crystal	symmetry	system	theory	formation energy E_f [eV]
Li5SbO5	C2/m, #12	neutral missing Li atom (site 1 of 3), 44-atom cell, chemical potentials of the pure elements	MACE-MPA-0 (machine-learned potential)	3.18